According to DFT (r2SCAN), GeBi2S2Te2 (Imm2) (at 4 GPa) has an average volume per atom of 28 A^3/atom. According to PET-MAD-S 1.6 (machine-learned potential), NbAuGa (P-6m2) has an average volume per atom of 17 A^3/atom.